{"compound": "AgTeF₅", "space_group": "Pnma", "method": "r2SCAN+rVV10", "layer thickness between outermost atomic planes [angstrom]": 6.36, "interlayer distance in the bulk crystal [angstrom]": 8.13, "nearest atom-pair distance across the interlayer gap [angstrom]": 2.84}
{"compound": "zirconium tin sulfide (ZrSnS₃)", "space_group": "Pnma", "system": "Zr-on-Sn antisite defect", "method": "r2SCAN+rVV10 with HSE06 band edges", "remark": "further charges may be stable", "FWHM at 300 K of the luminescence from hole capture by a centre of charge +1 [eV]": 0.33}